Formula  System  Method  Remark  d_avg of the bonds involved in the stretching mode [Å]
hydroxylated (101) face of α-cristobalite SiO2 with 4.9 OH nm⁻² present as single silanols  band of the antisymmetric Si-O stretch of OH bonded to Si (one mode per cell) at the reacting site after the step Si-O-H* + HfCl4 → Si-O-HfCl3* + HCl (earlier: SiCl4 binds at O-H and loses Cl as HCl, then H2O replaces the grafted group's Cl with OH, releasing HCl (three times)), 1.6 nm² surface cell  DFT-PBEsol  the product may have lower forms  1.628